Computed values

| Compound | Symmetry | Method | Energy difference ΔE with respect to the fluorite structure [meV/atom] |
|---|---|---|---|
| CaF2 | P4_2/mnm, tetragonal | r2SCAN+D4 | 88.32 |
| BaF2 | P6_3/mmc, hexagonal | BLYP | 155.3 |